DFT results

RuO2 (P42/mnm), N trapped at a vacancy of Ru, N next to 1 O, one O atom moved from its own site to a site of Ru
functional: DFT-r2SCAN
remark: run without spin, though r2SCAN would give the crystal moments
N LVM energy (lowest of 3 modes, fixed host): 55 meV
energy quantum of the second-highest of the three localised nitrogen vibrations with the host held fixed: 60 meV
highest vibrational mode energy ħω of N (host atoms fixed): 162 meV

CoSi (P213), N at a vacancy trap on the Co sublattice, nitrogen with 3 Si and 1 Co in its coordination shell
functional: DFT-r2SCAN
N LVM energy (lowest of 3 modes, fixed host): 63 meV
energy quantum of the second-highest of the three localised nitrogen vibrations with the host held fixed: 70 meV
highest vibrational mode energy ħω of N (host atoms fixed): 81 meV